First-principles data

Hf1 N4 Ti2 Zr1 (No. 139), (100) facet, 11.0 Å thick film / DFT-PBEsol / average DOS within approximately ±0.2 eV of the Fermi level: 0.402 states/eV per atom